ωB97X-D3(BJ) predicts that the reactant complex of the gas-phase reaction Al(CH3CH(CH3)O)(CH3)2 + Si(NH2)(OSiH3)3 → Al(NHSi(OSiH3)3)(CH3)2 + CH3CH(CH3)OH (singlet; second reactant: a molecular model of an amino group on oxide; surface modeled: silicon oxynitride) has an entropy change from the isolated reactants at 298 K and 1 bar of -259.2 J/(mol K) and a q_Hirshfeld (first reactant fragment) of -0.20 e.

optB88-vdW//rev-vdW-DF2 predicts that the reaction Ru(dmbd)(CO)3* + O* → Ru(CH3C(CH2)C(CH2)CH2)(CO)3* + OH* on Ru(10-15) (dmbd: 2,3-dimethylbutadiene) (remark: the same calculation in rev-vdW-DF2 missed its lab check; the barrier may be too low, as DFT didn't follow the whole path; a much lower path may exist) has an activation energy Ea (reference: reactants adsorbed separately) of 2.18 eV.

r²SCAN predicts that Ce-substituted Pbca Hf0.25Zr0.75O2 (antipolar orthorhombic), Ce/(all cations) = 3.12% (0 GPa, Zr24Hf7CeO64 quasirandom supercell, single configuration) (remark: not checked against measurements) has an energy referenced to the polar Pca21 structure of -10.2 meV per formula unit.

r²SCAN+rVV10 predicts that the reaction SiH2* → SiH* + H* (decomposition of an adsorbed fragment; the group's H moves to a surface Si atom that is two bonds from its site) bridging the two atoms of one dimer (Si and Si) on otherwise clean Si(001)-2×1, strained by +3.0% in its plane (2.51 nm² cell) (remark: not checked against measurements; a bare dimer is flat rather than buckled in some state; on this stretched face a flat dimer may be lower; the path was followed in a higher electronic state) has a reaction energy, E(products) − E(reactants) of 0.03 eV.

r²SCAN+rVV10//rev-vdW-DF2 predicts that the reaction Mo((CH3)3CNH)((CH3)3CN)(NH3)* → Mo((CH3)3CNH)((CH3)3CN)(NH2)* + H* on Mo/N-terminated β-Mo2N(001) (remark: this method puts whole depositions too far uphill; the program warned about an electronic state) has a reaction energy relative to isolated adsorbed species, without coadsorbate interactions of -0.77 eV.

ωB97X-D3(BJ) gives the gas-phase ligand-exchange reaction RuCl2(CO)3 + AlH3 → RuHCl(CO)3 + AlH2Cl a distance between the newly bonded Ru and H atoms in the first product of 1.54 Å, a MBO(Ru–H) for the new bond in the first product of 0.92, a Ru Hirshfeld charge (first product) of 0.27 e, an Al-Cl distance (new bond, second product) of 2.10 Å, a Mayer bond order (MBO) of the newly formed Al–Cl bond in the second product of 1.18 and a Hirshfeld charge of the aluminum atom in the second product of 0.52 e.

ωB97M-V//ωB97X-D3(BJ) predicts that the gas-phase dissociation IrCl2(NH2)⁺ → IrCl(NH2) + Cl⁺ (remark: not checked against measurements; includes a large, rough spin-orbit shift; a ground state's spin is unsure) has a reaction energy for dissociation at 0 K of 7.40 eV.

r²SCAN+rVV10 predicts that the band of the As-H stretch of AsH bonded to three Al (one mode per cell) at the reacting site after the step AsH2C(CH3)3(g) → AsHC(CH3)3* + H* (at two bonded surface atoms (bare Al and bare As)) on clean AlAs(110) (1.4 nm² surface cell) (remark: the product may have lower forms) has a bond length averaged over the stretching bonds of 1.512 Å and a Cartesian force constant of the bonded pair projected onto the bond axis of 16.9 eV/Å².

LDA on r²SCAN+rVV10 geometries predicts that a free-standing (100) film of 6 cation layers cut from monoclinic (P21/c) HfO2 (with 1 × (O replaced by NH) on each face per 27 Å² cell) (remark: not checked against measurements; sensitive to the arrangement of H) has an absolute vacuum-level difference between the two surfaces of 0.00 eV.

PBE0-D3(BJ) predicts that the gas-phase reaction ZnH(NiPr2) → Zn + HNiPr2 has a magnitude of the imaginary frequency at the transition state of 1090 1/cm, a TS Zn-H bond distance (cleaving bond) of 1.636 Å, a TS Zn-N bond distance (cleaving bond) of 2.050 Å and a d(N-H) of the forming bond in the transition state of 1.803 Å.

ωB97M-V//ωB97X-D3(BJ) predicts that the gas-phase dissociation P(OMe)2 → P(OMe) + OCH3 (remark: not checked against measurements) has a bond dissociation energy (BDE) at 0 K of 3.62 eV.

B2GP-PLYP-D3(BJ)//ωB97X-D3(BJ) predicts that the gas-phase dissociative electron attachment e⁻ + AlCl2(OEt) → AlCl(OEt)⁻ + Cl (remark: not checked against measurements) has an Eth (thermochemical, 0 K) of 3.11 eV.

r²SCAN+rVV10 predicts that single Nb atom on freestanding pristine monolayer 1T-TiS2 (at the site with the largest binding energy) (remark: a lower state that displaces an atom of the sheet isn't counted) has an atom–sheet distance, measured from the sheet's mid-plane of 1.24 Å, a Bader charge of Nb of 1.57 e, a μ_Nb (Hirshfeld) of 0.16 μ_B, a total spin magnetic moment of 3 μ_B, a minimum Nb–S distance of 2.31 Å and a minimum Nb–Ti distance of 2.68 Å.

a collision-limit estimate on PBE0-D3(BJ) gives the gas-phase reaction Zr(hmds)(OMe)3 → Zr(OMe)3 + hmds (hmds: bis(trimethylsilyl)amido) (remark: not checked against measurements) a log10 of an upper bound on the high-pressure rate constant in s⁻¹ at 200 °C of -26.5, a log10 of an upper bound on the high-pressure rate constant in s⁻¹ at 300 °C of -18.1 and a log10 of an upper bound on the high-pressure rate constant in s⁻¹ at 400 °C of -12.2.

r²SCAN-D4//PBE0-D3(BJ) gives the gas-phase reaction AlH2(NiPr2) → AlH3 + iPrN=CMe2 (remark: not checked against measurements) a ΔH(298 K) of reaction of 160.4 kJ mol⁻¹.

transition-state theory on ωB97M-V//r²SCAN+rVV10 predicts that the reaction N-H* + Ru(EtCp)2 → N-Ru(EtCp)* + EtCpH (Ru(EtCp)2 = bis(ethylcyclopentadienyl)ruthenium) at a full inhibitor layer of dichlorodimethylsilane (bound by SiMe2Cl2 + H* → SiC2H6Cl* + HCl; 2.6 per nm²), less one molecule per cell, on amorphous Si3N4 with surface densities of 4.3 NH2 and 4.3 NH per nm² (in-plane cell area 1.16 nm², pressure of the gas 10 Pa) (remark: not checked against measurements; its edge-sharing tetrahedra may be unusually reactive; one patch of a glass that a learned potential made; the slab has a lower form; with estimated vibrations) has an activation energy of the reaction from the adsorbed state, from the local Arrhenius slope at 250 °C of 3.13 eV, a log10 of the first-order rate constant for reaction of the adsorbed species, in s⁻¹, at 250 °C of -17.3, a log10 kr (reverse reaction, kr in s⁻¹) at 250 °C of 3.3, an Ea,des of the gaseous product at 250 °C (Arrhenius) of 0.81 eV, a log10(k_des/s⁻¹) of the gaseous product at 250 °C of 10.6 and a log10 of the probability of reaction per gas-surface collision at 250 °C of -26.2.

r²SCAN gives the (111)-oriented fcc Au/fcc Cu bimetallic interface (stack order bottom → top, 3:4 coincidence-lattice match, strained by at most 0.1%, twist angle 30° between consecutive crystals' close-packed rows) (remark: an idealized interface) an electrons lost per unit area by the lower Au (Bader analysis, negative if gained) of -1.6 e/nm² and a σ_Bader(Cu, top) of 1.6 e/nm².

LAK on r²SCAN geometries predicts that an O atom (bonded to 3 In and 1 Zn; 3.96 Å from the defect) at interstitial H (charge +1; as a hydroxyl; nearest metals In at 2.6 Å, Zn at 2.6 Å, Ga at 2.7 Å, In at 2.8 Å and Zn at 2.8 Å) in amorphous InGaZnO4 of low density (5.24 g/cm³) (remark: such values missed their lab check; a learned potential made the glass) has a ¹⁷O QCC (C_Q) of 2.05 MHz.

B3LYP-D4/C-PCM with no outer waters gives the monocation [Ni(NO3)(H2O)5]⁺ in water solution (octahedral, triplet, ligand bound by 1 O; ligand, in any protonation state: nitrate) an O–H distance for the bond involving the most positive hydrogen atom of 0.972 Å, a zero-point energy of 368.1 kJ mol⁻¹ and a ligancy of Ni of 6.

a collision-limit estimate on PBE0-D3(BJ) gives the gas-phase reaction InCl3 → InCl2 + Cl (remark: not checked against measurements) a log10 of an upper bound on the high-pressure rate constant in s⁻¹ at 200 °C of -21.6, a log10 of an upper bound on the high-pressure rate constant in s⁻¹ at 300 °C of -14.8 and a log10 of an upper bound on the high-pressure rate constant in s⁻¹ at 400 °C of -10.0.

PBEsol + Boltzmann transport with a constant relaxation time predicts that MgNi2P (Pnma) (r2SCAN structure, axes c < b < a) (remark: the same calculation in r2SCAN missed its lab check on Hall coefficients for a constant mean free path; a component's sign depends on the scattering that is assumed; so anisotropic that a polycrystal's value can lie far from the mean) has a low-field Hall coefficient R0 for H ∥ a at T = 295 K of -2.61 ×10⁻¹⁰ m³/C, a normal Hall coefficient at 295 K (low field along b, negative for n-type conduction) of -0.725 ×10⁻¹⁰ m³/C, a low-field ordinary RH (295 K, H ∥ c) of -3.87 ×10⁻¹⁰ m³/C and a directionally averaged low-field Hall coefficient R0 at T = 295 K of -2.40 ×10⁻¹⁰ m³/C.

r²SCAN gives a Si dangling bond (backed by three Si, a model of the Pb1 centre) with added H near the interface of SiO2 on (001) silicon (z = 0.7 Å into Si, with z = 0 at interface 2) (remark: one site in one model; a lower structure may be missing; the same calculation in HSE06 missed its lab check) an energy change on passivation, with atoms exchanged with H2 molecules and the Fermi level at the centre of the silicon band gap (negative if energy is released) of -1.16 eV.

r²SCAN+rVV10 with PBEsol's Born charges and ε∞ gives Lu-doped rutile TiO2 with 1 Lu replacing Ti and 1 interstitial H per 8 formula units (most stable configuration found, fully relaxed cell, P1 symmetry, parent rutile axes a ≤ b, monodomain response at 0 K and fixed strain) (remark: this method missed its lab check; undoped rutile TiO2 comes out much too soft) an average static dielectric constant of 74.2, an εs along a of 70.9, a b-axis static dielectric constant of 72.8 and a static dielectric constant along c of 79.0.

rev-vdW-DF2 gives the dissociation of adsorbed Mo(C6H6) into adsorbed Mo and adsorbed C6H6 on the Mo(110) surface at an initial oxygen coverage of 10.7 atoms/nm² (supercell area of 1.12 nm²) (remark: this method missed its lab check on clean surfaces' barriers; the layer has a lower arrangement that the search missed; only an estimate, as no saddle converged) an intrinsic activation energy of the surface step, from the adsorbed reactant of 2.20 eV.